{"compound": "CaFe2O4-type BaDy2O4", "method": "DFT-r2SCAN", "shear modulus [GPa]": 65, "Young's modulus E [GPa]": 166}
{"compound": "ordered Sr0.75Ca0.25S", "space_group": "No. 65", "method": "DFT-r2SCAN", "shear modulus [GPa]": 37, "Young's modulus E [GPa]": 90}
{"compound": "TiP-type HfAs", "method": "r2SCAN+rVV10", "shear modulus [GPa]": 74, "Young's modulus E [GPa]": 188}
{"compound": "Sr2Ag2NiO2Se2", "space_group": "No. 139", "method": "DFT-r2SCAN", "shear modulus [GPa]": 41, "Young's modulus E [GPa]": 104}